Formula & Space group & Method & Theoretical VBM–CBM gap [eV] \\
\hline
rhombohedral bismuth scandate (BiScO₃) & R3c & HSE06 hybrid DFT & 4.3 \\